bismuth selenide bromide (Pnma, No. 62), keeping the BiSeI lattice
functional: LDA
mean distance to the nearest neighbour: 2.823 Å
mean distance from the Br site to its 2 nearest neighbours: 3.022 Å

RuNiCu3 (I4mm, No. 107)
functional: PBE
volume: 12.2 Å³ per atom

Ga6P4SbAs (Cm, No. 8)
functional: GFN1-xTB (tight binding)
lowest optical phonon at the zone centre (negative if imaginary): 55.48 cm⁻¹

AgScS2 (R3m)
functional: PBE
bulk modulus: 68 GPa

SnPt2S6 (P-3m1, No. 164), under biaxial strain of -2% in the (0001) plane
functional: PBE+D3(BJ)
strain normal to the (0001) plane: 3.106 %

Mo2SSeTe2 (P3m1, No. 156)
functional: HSE06@PBE
computed smallest direct gap: 0.988 eV

TaCrC2 (R-3m, No. 166)
functional: PBEsol
density of states within about 0.2 eV of the Fermi level: 0.548 states/eV per atom
mean Fermi velocity: 3.544 10⁵ m/s
spin polarisation near the Fermi level: 31.95 %
largest spin moment on one atom: 1.710 μB

Sn3GeSi2N8 (Pm, No. 6), under biaxial strain of +0.8% in the (010) plane
functional: PBE0@PBE
computed band gap: 3.01 eV